Bi<sub>2</sub>TeBr (space group #166) was studied in r2SCAN+rVV10, where its density equals 7.35 g cm⁻³, its energy above the convex hull of competing phases equals 17 meV atom⁻¹ and its cohesion energy equals 2.66 eV atom⁻¹.
titanium(IV) carbonate (space group #14) was studied in r2SCANh, where its theoretical smallest direct band-gap energy E<sub>g</sub>,dir equals 3.29 eV, its density equals 2.68 g cm⁻³ and its energy above the convex hull of competing phases equals 39 meV atom⁻¹.
Mg2GaSbN4 (space group Pc) was studied in r2SCAN, where its shear modulus G equals 75 GPa and its modulus of elasticity in tension equals 192 GPa.
Within r2SCAN+rVV10, GdSiB (space group #187) is found to have a formation energy of -0.7 eV atom⁻¹.
Within PBEsol+DMFT at 600 K with U = 4 eV, FeWN2 (space group P63/mmc) (u: 4.0, double counting: following, bands: pbesol, kelvin: 600) is found to have a proportion of states on the magnetic ions at the poorer edge of the DMFT band gap, defined as 0 if the gap is absent or set by a broad band of 0.00 %.
Sc<sub>3</sub>SnN (space group #221) was studied in r2SCAN+rVV10, where its atomic volume equals 17 Å³ per atom.
Within r2SCAN, SrRhSb (space group #62) is found to have a magnetization M of 0.0 Bohr magnetons per atom.
A neutral molybdenum vacancy defect in ScMoO<sub>4</sub> (space group #60) (under molybdenum-rich conditions) was studied in r2SCAN, where its energy of formation equals 3.7 eV.
Within r2SCAN+rVV10, the (211) surface of Ti3Pt (space group Pm-3n) is found to have a work function φ of 3.8 eV.
Within r2SCAN, the (11-20) Ta<sub>3</sub>MnFe<sub>8</sub> surface (space group #156) is found to have a surface formation energy of 2.8 J/m2.
Within r2SCAN, the (011) Ta<sub>3</sub>SnC surface (space group #63) is found to have a work function φ of 4.0 eV.
Pt<sub>3</sub>Te<sub>2</sub> (space group #155) was studied in r2SCAN, where its surface energy of the most stable facet and termination equals 0.44 J/m2 and its work function of the most stable termination of the lowest-energy surface equals 4.63 eV.
HgIn<sub>4</sub>As<sub>4</sub>Se (space group #160) was studied in r2SCAN+rVV10, where its formation energy equals -0.3 eV atom⁻¹.
Within DD-RSH-CAM with spin-orbit coupling, Ba2SrTi2O7 (space group I4/mmm) is found to have a theoretical DD-RSH-CAM E<sub>g</sub>(min. direct) − E<sub>g</sub>(fundamental) of 0.12 eV.
A selenium-for-silicon substitution in β-trisilicon tetranitride (space group #176) was studied in the study of a defect in HSE06 (with r2SCAN's lattice and size correction), where its HSE06 donor charge transition level below the conduction band minimum equals 4.28 eV, its HSE06 defect acceptor level above the VBM equals 3.10 eV and its HSE06 trap depth of the deepest defect level, relative to the nearest band edge equals 2.67 eV.
Zn8AsP7Se8S16 (space group Cm) was studied in G0W0 with spin-orbit coupling, where its theoretical energy band gap equals 2.9 eV.
tricalcium tungstate (space group #148) was studied in r2SCAN+U, where its formation energy equals -3.1 eV atom⁻¹. When Ca3WO6 (P21/c) is measured, the formation enthalpy is -2933 kJ/mol (298 K).
zinc monoselenide was studied in HSE06, where its theoretical smallest direct band-gap energy E<sub>g</sub>,dir equals 2.48 eV and its theoretical band gap in the presence of spin-orbit coupling equals 2.34 eV. In experiments on ZnSe (F-43m), the band gap is 2.58 eV (298 K, direct) and the band gap is 2.6 eV (300 K).
the (10-10) Ti<sub>2</sub>SiC MAX phase surface was studied in BEEF-vdW, on RPBE's structures, where its H adsorption energy (BEEF-vdW) equals 0.00 eV.
Within r2SCAN, Co<sub>4</sub>Ga<sub>3</sub>Ge (space group #166) is found to have a formation energy of -0.1 eV atom⁻¹.
Within r2SCAN+U+rVV10, monoclinic double perovskite Lu<sub>2</sub>NiMnO<sub>6</sub> is found to have a K<sub>0</sub> of 208 GPa.
Within RPBE, the (001) Tc<sub>2</sub>FeSn<sub>3</sub> surface (space group #65) is found to have a hydrogen adsorption energy calculated with the RPBE functional of -0.71 eV, a nitrogen adsorption energy calculated with the RPBE functional of -0.81 eV and a RPBE adsorption energy difference E<sub>ads</sub>(H) − E<sub>ads</sub>(N) of 0.10 eV.
calcium hexafluoroplatinate(IV) (space group #148) was studied in r2SCAN, where its formation energy equals -2.6 eV atom⁻¹.
Ag<sub>2</sub>CuAsS<sub>4</sub> (space group #82) was studied in r2SCAN+rVV10, where its formation energy equals -0.2 eV atom⁻¹.